compound  case  functional  remark  ¹⁷O NMR quadrupolar coupling parameter C_Q [MHz]  asymmetry parameter of the nuclear quadrupole interaction
low-density non-crystalline InGaZnO₄ (mass density 5.24 g/cm³)  O atom (neighbours Ga at 1.93 Å (which has 4 O), Ga at 1.96 Å (4 O), Zn at 2.14 Å (4 O), In at 2.41 Å (5 O); 3.15 Å from the defect) at an O vacancy holding two H (charge 0; as two H on metals; the missing O was bonded to 2 In and 2 Zn; nearest metals Zn at 2.1 Å, In at 2.2 Å, Zn at 2.6 Å, In at 3.2 Å and Ga at 3.4 Å)  LAK on r2SCAN geometries  such values missed their lab check; a learned potential made the glass; includes a lasting rearrangement of the glass  -2.55  0.71